Computed values

cubic Ba2BiInO6 (space group Fm-3m, No. 225) | HSE06 | electronic contribution to the dielectric constant 4.76 | index of refraction 2.18 | double refraction 0.000 | electronic zero-frequency reflectivity R(0) 0.138 | αe 20.1 Å³ per formula unit
monoclinic Mg7Si8O22(O2) (space group C2/m, No. 12), at 600 K | r2SCAN | median group velocity of heat-carrying phonons along the direction of lowest thermal conductivity 1.7 km s⁻¹ | median relaxation time of heat-carrying phonons along the lowest-κ direction 1.1 ps
Ca2ZnN2 (space group I4/mmm), at 300 K | r2SCAN | phonon thermal conductivity along the a axis 11 W/mK | lattice thermal conductivity along the b axis 11 W/mK | κL along c 15 W/mK
monoclinic LiAuF4 (space group C2/c, No. 15) | r2SCAN | Li-projected ⟨ωph⟩ 341 cm^-1 | Au-projected ⟨ωph⟩ 145 cm^-1 | F-projected ⟨ωph⟩ 318 cm^-1
hexagonal LiSrP (space group P63/mmc, No. 194) | r2SCAN | mean atomic volume 22.2 Å³ per atom
rhombohedral BaNi2(PO4)2 (space group R-3, No. 148), at 300 K | r2SCAN+U | median group velocity of heat-carrying phonons along the direction of lowest thermal conductivity 1.9 km s⁻¹ | median relaxation time of heat-carrying phonons along the lowest-κ direction 14 ps
Zr2CS MAX phase (space group P63/mmc) | r2SCAN | Zr-projected ⟨ωph⟩ 198 cm^-1 | C-projected ⟨ωph⟩ 529 cm^-1 | S-projected ⟨ωph⟩ 286 cm^-1
trigonal ZnPdTeO6 (space group P-31c, No. 163) | r2SCAN | Fröhlich polaron constant α of conduction electrons 1.92 | electron polaron binding energy Ep 94 meV | effective mass of the electron polaron 1.7 m0 | αh 3.46 | hole polaron binding energy 181 meV | mean longitudinal optical phonon energy 48 meV
triclinic In3TaO7 (space group P-1, No. 2) | r2SCAN | computed bandgap energy 2.16 eV
rhombohedral HgAsP (space group R3m, No. 160) | r2SCAN+rVV10 | heat of formation 0.06 eV atom⁻¹
monoclinic SrCaN (space group C2/m, No. 12) | r2SCAN | Drude plasma energy 2.7 eV | root-mean-square Fermi velocity 0.51 ×10⁶ m/s | D(EF) including both spins 0.28 per eV per atom | λep 0.09 | transport electron-phonon coupling constant 0.06 | median phonon energy weighted by α_tr²F(ω)/ω 23 meV
monoclinic Sr2SnO2S2 (space group C2/m, No. 12), at 300 K | r2SCAN | phonon thermal conductivity along the a axis 3.5 W/mK | lattice thermal conductivity along the b axis 4.3 W/mK | κL along c 3.3 W/mK
Cu2ZnGeSe4 (space group I-4) | r2SCAN | rms displacement of Se along c at 298 K 0.098 Å | rms displacement of Se perpendicular to c at 298 K 0.097 Å
wurtzite BeSe (space group P63mc), holes | r2SCAN+SOC | maximum PF/τ at 300 K with a Seebeck coefficient of at least 100 μV/K in magnitude 4.8 ×10¹⁰ W/(m K² s)
tetragonal LiReO2F4 (space group P-421m, No. 113) | r2SCAN+rVV10 | minimum Re–O interatomic distance 1.68 Å | minimum Re–F interatomic distance 1.87 Å | minimum Li–F interatomic distance 1.97 Å
orthorhombic SrAu2GeS4 (space group I222, No. 23) | r2SCAN+rVV10 and r2SCAN | maximum longitudinal piezoelectric stress coefficient 0.55 C/m2 | magnitude of dh 0.0 pC/N | largest longitudinal piezoelectric voltage constant 240 mV m/N | highest electromechanical coupling constant K² (thickness mode) 5.0 % | square of the largest thickness-shear coupling factor k 28.9 % | largest thin-film piezoelectric coefficient e31,f 1.11 C/m2
tetragonal Cs2PdI2Br4 (space group I4/mmm, No. 139), electron transport | r2SCAN+SOC (remark: The undoped crystal's own electrons and holes change the coefficient by 10 μV/K or more up to 10¹⁸ per cm³ at 600 K and up to 10¹⁹ at 900 K, and the second set's often at heavier doping and lower temperature too. Those values hang on the gap, and on giving electrons and holes the same relaxation time. r2SCAN usually makes a gap too narrow. HSE06 gives these bands a gap of 1.02 eV) | Seebeck coefficient (1e+18 cm⁻³ doping, 600 K) -446 μV K⁻¹ | Seebeck coefficient (1e+19 cm⁻³ doping, 600 K) -348 μV K⁻¹ | Seebeck coefficient (1e+20 cm⁻³ doping, 600 K) -178 μV K⁻¹ | Seebeck coefficient (1e+21 cm⁻³ doping, 600 K) -43 μV K⁻¹
TeSe2 (space group P21), electrons | r2SCAN+SOC (remark: The undoped crystal's own electrons and holes change the coefficient by 10 μV/K or more up to 10¹⁹ per cm³ at 900 K, and the second set's often at heavier doping and lower temperature too. Those values hang on the gap, and on giving electrons and holes the same relaxation time. r2SCAN usually makes a gap too narrow. HSE06 gives these bands a gap of 1.25 eV) | Seebeck coefficient (1e+18 cm⁻³ doping, 300 K) -503 μV K⁻¹ | Seebeck coefficient (1e+19 cm⁻³ doping, 300 K) -312 μV K⁻¹ | Seebeck coefficient (1e+20 cm⁻³ doping, 300 K) -157 μV K⁻¹ | Seebeck coefficient (1e+21 cm⁻³ doping, 300 K) -51 μV K⁻¹
monoclinic NiMnV4O12 (space group C2, No. 5) | r2SCAN+U and HSE06 (remark: signs depend on the cell's orientation) | piezoelectric stress coefficient e34 0.08 C/m2 | piezoelectric stress coefficient e36 -0.04 C/m2
triclinic Ca4TiN4 (space group P-1, No. 2), holes | r2SCAN+SOC | Seebeck coefficient (1e+18 cm⁻³ doping, 600 K) 728 μV K⁻¹ | Seebeck coefficient (1e+19 cm⁻³ doping, 600 K) 529 μV K⁻¹ | Seebeck coefficient (1e+20 cm⁻³ doping, 600 K) 334 μV K⁻¹ | Seebeck coefficient (1e+21 cm⁻³ doping, 600 K) 155 μV K⁻¹
orthorhombic BaEr2NiO5 (space group Immm, No. 71) | r2SCAN+U and HSE06 | highest polar LO phonon frequency 827 cm^-1
orthorhombic GeO2 (space group Pna21, No. 33), at 600 K | r2SCAN | phonon thermal conductivity along the a axis 2.3 W/mK | lattice thermal conductivity along the b axis 3.1 W/mK | κL along c 2.9 W/mK
monoclinic CaNi2O4 (space group P2/c, No. 13) | r2SCAN+U | rms displacement u_rms of O along [100] at T = 298 K 0.078 Å | rms vibrational amplitude of O in the b direction at 298 K 0.074 Å | rms displacement of O along c at 298 K 0.082 Å
tetragonal AgAu2O4 (space group I41/a, No. 88) | r2SCAN | one-dimensional r.m.s. amplitude of vibration of silver atoms at 0 K 0.039 Å | one-dimensional r.m.s. amplitude of vibration of gold atoms at 0 K 0.028 Å | one-dimensional r.m.s. amplitude of vibration of oxygen atoms at 0 K 0.054 Å